r2SCAN+rVV10 run on H-covered Si(111), reaction SiHSiH3(g) + H* → SiH2(SiH3)* (insertion in a surface bond) at a surface Si atom, 1.15 nm² cell (remark: not checked against measurements; no saddle was found) finished: forward barrier from the beginning of the reaction path = 0.00 eV
ωB97M-V//r2SCAN+rVV10 run on α-cristobalite SiO2(101) with 4.9 single silanols per nm², reaction O-AlMe(OiPr)* → O-AlHMe* + Me2C=O (β-hydride elimination; following O-H* + AlMe2(OiPr) → O-AlMe(OiPr)* + CH4; the grafted Al is bonded to one O and one OH of the surface), 1.63 nm² cell (remark: not checked against measurements; a higher saddle may lie on the way) finished: activation barrier = 2.51 eV, ΔE‡_rev (adsorbed products) = 0.65 eV, E_a,overall incl. desorption (largest energy increase from any state to a later one) = 2.71 eV